Calculated properties

| Crystal | Space group | System | Method | Remark | ⁷³Ge Fermi contact hyperfine interaction [MHz] | Anisotropic ⁷³Ge hyperfine coupling constant b (A∥ = a + 2b) [MHz] |
|---|---|---|---|---|---|---|
| diamond-cubic Ge | Fd-3m | interstitial Fe, at the measured lattice, charge +1, spin 3/2, about C3v symmetry, nucleus: Ge with 4 Ge at 2.44 to 2.49 Å and 1 Fe at 2.92 Å, 2.92 Å from the atom with the most spin, mean of 3 alike | DFT-HSE06 | the isotropic part lacks core polarization | -3.18 | 0.18 |
| zinc-blende Si0.5Ge0.5 | - | point defect Pt_Si, an ordered alloy, charge +1, spin 1/2, about C3v symmetry, nucleus: Ge with 4 Si at 2.40 Å, 6.01 Å from the atom with the most spin, mean of 3 alike | r2SCAN on HSE06 geometries | sensitive to the k-mesh; the isotropic part lacks core polarization | -8.13 | -1.77 |
| quartz-type germania | - | Al_Ge–Al_Ge pair, charge -1, spin 1/2, about C1 symmetry, nucleus: Ge with 4 O at 1.70 to 1.75 Å, 3.66 Å from the atom with the most spin | DD-PBE0 on HSE06 geometries | the isotropic part lacks core polarization | 0.79 | -0.07 |